formula, space group, case, theory, remark, result
GaCuNi2, P4/mmm, -, r²SCAN, -, electronic density of states near the Fermi level (within about 0.2 eV) 0.291 states/eV per atom; G_VRH 80.48 GPa; aggregate Young's modulus Y (VRH) 211.3 GPa; single-crystal elastic constant C11 273.0 GPa; single-crystal elastic constant C12 122.7 GPa; single-crystal elastic constant C13 167.4 GPa
TaNbPd3, P4mm, -, r²SCAN, -, volume 16.1 Å3/atom
Ga5AlP5As, P3m1, -, PBEsol, -, hole effective mass mh* harmonically averaged over directions 0.244 m_e
Ag, -, biaxially strained by +0.75% in the (111) plane, LDA, "doubtful: the k-mesh, or the interpolation on it, may be too coarse", ΔE vs. the undeformed cell 1.247 meV per atom; average in-plane stress (tensile positive) 1.630 GPa
Lu5ScN6, C2/m, -, PBEsol, -, G_VRH 153.8 GPa; aggregate Young's modulus Y (VRH) 362.4 GPa; Hill-averaged Poisson ratio 0.178; longitudinal sound velocity vl (polycrystalline) 5.989 km/s; polycrystalline transverse sound velocity 3.748 km/s; θD from the mean sound velocity 527.0 K
Sc4IrAg2Zn, R-3m, at 4 GPa, r2SCAN+SOC, -, electronic density of states near the Fermi level (within about 0.2 eV) 0.623 states/eV per atom
ZnAl2O4 spinel, Fd-3m, -, evGW0@PBEsol, -, calculated band gap 6.92 eV
InSe, C2/m, uniaxial strain ε = +2% along [100], r2SCAN+D3(BJ), doubtful: it relaxed to a cell whose proportions differ from the given one's by over 8%, ΔE vs. the undeformed cell 2.444 meV per atom; applied uniaxial stress (σ > 0 for tension) 1.499 GPa